Calculated properties

DFT (r2SCAN) run on intergranular diffusion of carbon along the Σ3(112)[1-10] symmetrical tilt boundary of bcc tungsten (remark: this method missed its lab check) finished: Em of interstitial C along [1-10] = 2.50 eV, Em of interstitial C along [11-1] = 2.72 eV
DFT (r2SCAN) run on volume diffusion of C in fcc Rh (remark: this method missed its lab check) finished: migration barrier of the interstitial C = 1.61 eV
DFT (PBEsol) run on C lattice diffusion in bcc Mo (remark: the same calculation in r2SCAN missed its lab check) finished: migration barrier of the interstitial C = 1.33 eV
RPBE run on C diffusion along the coincidence interface of Rh(111) with O-terminated α-quartz SiO2(0001), 13:4 lattice match, 13.9° rotation, strains of -1.5% and -1.5% in SiO2 (remark: the same calculation in r2SCAN missed its lab check; an idealized interface) finished: Em of interstitial C along [-101] = 1.39 eV, Em of interstitial C along [1-21] = 1.39 eV